Q: What does HSE06 give for an Al interstitial (Al(i)) in alpha-alumina (space group R-3c) (charge -2, spin 1/2, about C3 symmetry, nucleus: Al with 3 O at 1.81 Å and 1 Al at 2.25 Å, 4.67 Å from the atom with the most spin) (remark: the state is in doubt; the isotropic part lacks core polarization)?
A: The ²⁷Al Fermi contact coupling A_iso is 15.2 MHz and the b(²⁷Al) = (A∥ − A_iso)/2 is 1.17 MHz.

Q: What does r2SCAN on HSE06 geometries give for an O–vacancy defect pair (ON–VAl) in aluminum nitride (charge +1, spin 3/2, about Cs symmetry, nucleus: Al with 4 N at 1.87 to 1.89 Å, 1.89 Å from the atom with the most spin) (remark: a state with opposed spins is lower; the ground state is unsure; the isotropic part lacks core polarization)?
A: The ²⁷Al Fermi contact coupling A_iso is -9.92 MHz and the b(²⁷Al) = (A∥ − A_iso)/2 is 0.28 MHz.